Simulation summary

hexagonal Ni6MoHf (P-6m2, #187) by r²SCAN => density 10.80 g/cm³, energy above competing phases 41 meV/atom, cohesive energy 5.23 eV/atom, states at Fermi level 0.62 per eV per atom
orthorhombic GaCuSeS (I212121, #24) by r²SCAN => density 5.04 g/cm³, energy above competing phases 8 meV/atom, cohesive energy 3.68 eV/atom
orthorhombic IrHf2 (Pnma, #62), no spin by r²SCAN => density 15.27 g/cm³, cohesive energy 7.43 eV/atom, states at Fermi level 0.626 per eV per atom
hexagonal In2TeSe (P-6m2, #187) by r²SCAN => density 5.33 g/cm³, energy above competing phases 20 meV/atom, cohesive energy 2.96 eV/atom